{"formula": "amorphous 1:3:6 indium-gallium-zinc oxide", "case": "O atom (neighbours Ga at 1.86 Å (which has 4 O), Ga at 1.87 Å (3 O), Zn at 1.96 Å (5 O); 3.31 Å from the defect) at an O vacancy holding one H (charge 0; as H on metal; the missing O was bonded to 1 In, 1 Ga and 1 Zn; nearest metals Ga at 2.1 Å, Zn at 2.2 Å, In at 2.2 Å, Zn at 3.3 Å and Zn at 3.5 Å)", "xc": "LAK on r2SCAN geometries", "remark": "a learned potential made the glass; it may ionize in a larger cell; this form is never the stable one in HSE06", "net s spin on the atom (in its PAW sphere) [electrons]": 0.009, "net p spin on the atom (in its PAW sphere) [electrons]": 0.045}
{"formula": "a-InGaZnO₄", "case": "Ga atom (neighbours O at 1.85, 1.85 and 1.88 Å; nearest metal Ga at 2.78 Å; 1.86 Å from the defect) with the most spin in its sphere at an O vacancy holding one H (charge 0; as H on metal; the missing O was bonded to 1 Ga and 2 Zn; nearest metals Zn at 1.8 Å, Ga at 1.9 Å, Zn at 2.0 Å, Zn at 2.7 Å and Zn at 3.3 Å)", "xc": "LAK on r2SCAN geometries", "remark": "a learned potential made the glass; it may ionize in a larger cell; this form is never the stable one in HSE06", "net s spin on the atom (in its PAW sphere) [electrons]": 0.132, "net p spin on the atom (in its PAW sphere) [electrons]": 0.125, "net d spin on the atom (in its PAW sphere) [electrons]": 0.003}
{"formula": "a-GaZnO (Ga:Zn = 5:1)", "case": "H atom (neighbours Zn at 1.74 Å (which has 4 O), Ga at 2.03 Å (3 O); nearest O at 2.48 and 2.61 Å; H at 1.82 Å) with the most spin in its sphere at an O vacancy holding two H (charge +1; as two H on metals; the missing O was bonded to 2 Ga and 1 Zn; nearest metals Ga at 1.8 Å, Ga at 2.2 Å, Zn at 2.3 Å, Ga at 2.9 Å and Ga at 3.2 Å)", "xc": "HSE06 on r2SCAN geometries", "remark": "a learned potential made the glass; the structure isn't a minimum in HSE06; this form is never the stable one in HSE06", "net s spin on the atom (in its PAW sphere) [electrons]": 0.262}
{"formula": "a-GaZnO (Ga:Zn = 1:1)", "case": "Ga atom (neighbours O at 1.84, 1.85, 1.85 and 1.89 Å; nearest metal Zn at 3.19 Å; 4.93 Å from the defect) at an O vacancy holding one H (charge 0; as H on metal; the missing O was bonded to 1 Ga and 3 Zn; nearest metals Zn at 1.8 Å, Zn at 1.9 Å, Ga at 1.9 Å, Ga at 2.9 Å and Zn at 3.0 Å)", "xc": "LAK on r2SCAN geometries", "remark": "a learned potential made the glass; it may ionize in a larger cell; this form is never the stable one in HSE06", "net s spin on the atom (in its PAW sphere) [electrons]": 0.008, "net p spin on the atom (in its PAW sphere) [electrons]": 0.004, "net d spin on the atom (in its PAW sphere) [electrons]": 0.001}
{"formula": "amorphous 4:2:3 indium-gallium-zinc oxide", "case": "In atom (neighbours O at 2.05, 2.06, 2.12, 2.22 and 2.22 Å; nearest metal Zn at 3.11 Å; 2.44 Å from the defect) at an O vacancy with one H 2.8 Å away (charge 0; as H on metal; the missing O was bonded to 2 In and 1 Ga; the metals nearest to the vacant site are Ga at 1.8 Å, Ga at 2.3 Å, In at 2.4 Å, Zn at 2.5 Å and In at 2.9 Å)", "xc": "DFT-r2SCAN", "remark": "a learned potential made the glass; it may ionize in a larger cell; this form is never the stable one in HSE06", "net s spin on the atom (in its PAW sphere) [electrons]": -0.001, "net p spin on the atom (in its PAW sphere) [electrons]": -0.001, "net d spin on the atom (in its PAW sphere) [electrons]": 0.001}
{"formula": "amorphous 3:2:1 indium-gallium-zinc oxide", "case": "Ga atom (neighbours O at 1.82, 1.86 and 2.00 Å; nearest metal Zn at 2.55 Å; 1.9 Å from the defect) with the most spin in its sphere at an O vacancy holding one H (charge 0; as H on metal; the missing O was bonded to 1 In, 1 Ga and 2 Zn; nearest metals Zn at 1.9 Å, Ga at 1.9 Å, Zn at 2.4 Å, In at 2.4 Å and Ga at 2.6 Å)", "xc": "DFT-r2SCAN", "remark": "a learned potential made the glass; this form is never the stable one in HSE06", "net s spin on the atom (in its PAW sphere) [electrons]": 0.097, "net p spin on the atom (in its PAW sphere) [electrons]": 0.119, "net d spin on the atom (in its PAW sphere) [electrons]": 0.009}
{"formula": "amorphous 1:1:4 indium-gallium-zinc oxide", "case": "Zn atom (neighbours O at 1.93, 1.93 and 2.08 Å; nearest metal Zn at 2.64 Å; 1.68 Å from the defect) with the most spin in its sphere at an O vacancy with one H 2.3 Å away (charge 0; as H on metal; the missing O was bonded to 1 In and 3 Zn; the metals nearest to the vacant site are Zn at 1.7 Å, Zn at 1.8 Å, Zn at 1.8 Å, In at 2.3 Å and Ga at 3.6 Å)", "xc": "LAK on r2SCAN geometries", "remark": "a learned potential made the glass; it may ionize in a larger cell; this form is never the stable one in HSE06", "net s spin on the atom (in its PAW sphere) [electrons]": 0.049, "net p spin on the atom (in its PAW sphere) [electrons]": 0.065, "net d spin on the atom (in its PAW sphere) [electrons]": 0.011}
{"formula": "amorphous 2:1:1 indium-gallium-zinc oxide", "case": "H atom (neighbours In at 2.01 Å (which has 5 O), In at 2.25 Å (4 O), In at 2.28 Å (4 O); nearest O at 2.65 and 2.74 Å) at an O vacancy holding one H (charge 0; as H on metal; the missing O was bonded to 3 In and 1 Zn; nearest metals In at 2.0 Å, In at 2.1 Å, In at 2.4 Å, Zn at 2.5 Å and Zn at 3.5 Å)", "xc": "DFT-r2SCAN", "remark": "a learned potential made the glass; it may ionize in a larger cell; this form is never the stable one in HSE06", "net s spin on the atom (in its PAW sphere) [electrons]": 0.043}
{"formula": "a-InZnO (In:Zn = 1:5)", "case": "O atom (neighbours Zn at 1.98 Å (which has 2 O), Zn at 2.04 Å (4 O), Zn at 2.16 Å (4 O), In at 2.22 Å (5 O), Zn at 2.28 Å (4 O); 3.1 Å from the defect) at an O vacancy holding one H (charge 0; as H on metal; the missing O was bonded to 1 In and 3 Zn; nearest metals Zn at 1.7 Å, Zn at 2.0 Å, Zn at 2.2 Å, In at 2.7 Å and Zn at 3.2 Å)", "xc": "HSE06 on r2SCAN geometries", "remark": "a learned potential made the glass", "net s spin on the atom (in its PAW sphere) [electrons]": 0.007, "net p spin on the atom (in its PAW sphere) [electrons]": 0.056}
{"formula": "amorphous 2:1:2 indium-gallium-zinc oxide", "case": "O atom (neighbours Ga at 1.93 Å (which has 4 O), In at 2.20 Å (4 O), In at 2.31 Å (6 O), In at 2.35 Å (6 O); 2.48 Å from the defect) at an O vacancy with one H 3.6 Å away (charge 0; as H on metal; the missing O was bonded to 1 In, 1 Ga and 1 Zn; the metals nearest to the vacant site are In at 1.9 Å, In at 2.0 Å, In at 2.1 Å, In at 3.3 Å and In at 3.8 Å)", "xc": "DFT-r2SCAN", "remark": "a learned potential made the glass; this form is never the stable one in HSE06", "net s spin on the atom (in its PAW sphere) [electrons]": 0.006, "net p spin on the atom (in its PAW sphere) [electrons]": 0.053}
{"formula": "a-InZnO (In:Zn = 2:1)", "case": "In atom (neighbours O at 2.09, 2.14, 2.21 and 2.23 Å; H at 2.14 Å; nearest metal In at 3.17 Å; 1.76 Å from the defect) at an O vacancy with one H 3.1 Å away (charge 0; as H on metal; the missing O was bonded to 3 In and 1 Zn; the metals nearest to the vacant site are In at 1.8 Å, In at 2.2 Å, In at 2.2 Å, In at 3.4 Å and In at 3.5 Å)", "xc": "DFT-r2SCAN", "remark": "a learned potential made the glass; the structure isn't a minimum in HSE06; this form is never the stable one in HSE06", "net s spin on the atom (in its PAW sphere) [electrons]": 0.041, "net p spin on the atom (in its PAW sphere) [electrons]": 0.041, "net d spin on the atom (in its PAW sphere) [electrons]": 0.012}
{"formula": "amorphous In-Ga-Zn oxide (In:Ga:Zn = 4:1:1)", "case": "O atom (neighbours Ga at 1.83 Å (which has 2 O), In at 2.07 Å (5 O), In at 2.08 Å (5 O); 2.58 Å from the defect) at an O vacancy holding one H (charge 0; as H on metal; the missing O was bonded to 3 In; nearest metals Ga at 2.0 Å, In at 2.3 Å, In at 2.3 Å, In at 2.6 Å and In at 3.7 Å)", "xc": "DFT-r2SCAN", "remark": "a learned potential made the glass; the structure isn't a minimum in HSE06; it may ionize in a larger cell; this form is never the stable one in HSE06", "net s spin on the atom (in its PAW sphere) [electrons]": 0.003, "net p spin on the atom (in its PAW sphere) [electrons]": 0.059}